DFT results

[RPBE on r²SCAN geometries] niobium trialuminide (NbAl3) [I4/mmm, #139], Ir(Al) center, most stable of the symmetry-inequivalent sites (remark: not checked against measurements): Ir impurity formation energy, referenced to bulk Ir and bulk Al = 0.05 eV
[DFT-r2SCAN] Ta4N5 [I4/m, #87], Ir(Ta) center, chemical potentials bounded by the elemental phases or spontaneous vacancy formation, competing compounds not considered (remark: not checked against measurements): solution energy of Ir under Ta-rich conditions, relative to bulk Ir = 5.40 eV, solution energy of Ir under N-rich conditions, relative to bulk Ir = 3.44 eV
[r²SCAN on r²SCAN+rVV10 geometries] GeSe2 (amorphous), one NH3 molecule, deepest energy well in a single cell, centered 2.51 Å from the closest atom of the undisturbed matrix, with a closest contact of 2.71 Å between N and Se (remark: not checked against measurements; a learned potential made the glass; counted from a lower form of the glass): insertion energy (from the gas phase, negative when bound) = -0.45 eV
[optB86b-vdW on r²SCAN geometries] nickel disilicide (NiSi2) [Fm-3m, #225], Zn(Si) center (remark: not checked against measurements): Zn impurity formation energy, referenced to bulk Zn and bulk Si = -0.37 eV
[PBEsol on r²SCAN geometries] Ti2N [P42/mnm], interstitial Nb (remark: not checked against measurements; it pushes an atom of Ti off its site): heat of solution of Nb from bulk niobium = 5.35 eV
[DFT-r2SCAN] HfN [Fm-3m], Bi on Hf's site (remark: not checked against measurements): Bi impurity formation energy, referenced to bulk Bi and bulk Hf = 8.04 eV
[r²SCAN+rVV10 on r²SCAN geometries] isolated La atom dissolved in a-SiOₓ of composition x = 1.75, charge state q = +2, electron chemical potential at midgap, average over the cells' most stable sites (remark: not checked against measurements; the glass is a bond-switching model): incorporation energy with respect to bulk La = 0.45 eV, formation energy with μ_La set to the energy of an isolated La atom = -3.77 eV
[HSE06 on r²SCAN geometries] an extra Y atom in amorphous SiOₓ with x = 1.5, charge +1, Fermi level at mid-gap, mean over cells' lowest sites (remark: not checked against measurements; the glass is a bond-switching model; the glass settled further in some cells): formation energy with μ_Y set to the energy of an isolated Y atom = -3.92 eV
[HSE06 on r²SCAN geometries] W interstitial in a-LaAlO3, charge state q = +1, electron chemical potential at midgap, average over the cells' most stable sites (remark: not checked against measurements; a learned potential made the glass): formation energy with μ_W set to the energy of an isolated W atom = -3.78 eV
[r²SCAN+rVV10 on r²SCAN geometries] Ag_i in a-SiN:H ([H] = 20 at.%), charge state q = +1, electron chemical potential at midgap, average over the cells' most stable sites (remark: not checked against measurements; the glass is a bond-switching model; the glass settled further in some cells; the guest binds to a flaw of the glass in some cells): incorporation energy with respect to bulk Ag = 1.53 eV, formation energy with μ_Ag set to the energy of an isolated Ag atom = -1.64 eV
[optB86b-vdW on r²SCAN geometries] TaN [P-62m], interstitial Mg (remark: not checked against measurements; may not be converged with the cell's size): heat of solution of Mg from bulk magnesium = 9.32 eV
[PBEsol on r²SCAN geometries] an extra Ru atom in amorphous MgAl2O4, charge +1, Fermi level at mid-gap, mean over cells' lowest sites (remark: not checked against measurements; a learned potential made the glass): incorporation energy with respect to bulk Ru = 4.80 eV, formation energy with μ_Ru set to the energy of an isolated Ru atom = -2.97 eV
[HSE06 on r²SCAN geometries] an extra Ni atom in borophosphosilicate glass with three B and two P to 14 Si, charge -1, Fermi level at mid-gap, mean over cells' lowest sites (remark: not checked against measurements; the glass is a bond-switching model): formation energy with μ_Ni set to the energy of an isolated Ni atom = -0.04 eV
[PBEsol on r²SCAN geometries] niobium monocarbide (NbC) [Fm-3m, #225], K(Nb) center (remark: not checked against measurements; the ideal crystal is unstable in this method; may not be converged with the cell's size): K impurity formation energy, referenced to bulk K and bulk Nb = 7.27 eV
[DD-PBE0 on r²SCAN geometries] one extra Y atom in 7% F fluorosilicate glass (SiOF), charge state q = +2, electron chemical potential at midgap, average over the cells' most stable sites (remark: not checked against measurements; the glass is a bond-switching model): formation energy with μ_Y set to the energy of an isolated Y atom = -5.07 eV
[DFT-r2SCAN] zirconium diboride (ZrB2) [P6/mmm, #191], Mn(Zr) center (remark: not checked against measurements; may not be converged with the cell's size): Mn impurity formation energy, referenced to bulk Mn and bulk Zr = 3.05 eV